Formula; Space group; Functional; Remark; Result
tetragonal Na₂SnBi intermetallic; P4/mmm, tetragonal; r2SCAN+rVV10, from the optical spectrum; -; plasma energy of the free electrons 7.38 eV
hexagonal ArAs₂; P6₃/mmc, hexagonal; r²SCAN; -; electronic permittivity by r2SCAN 5.82
tetragonal calcium nickel silicide CaNiSi₃; I4mm, tetragonal; r²SCAN; -; formation energy -0.5 eV per atom
monoclinic potassium sodium beryllium fluoride KNaBe₂F₆; C2/c, monoclinic; r2SCAN+rVV10; without LO-TO splitting; highest zone-center phonon 979 cm⁻¹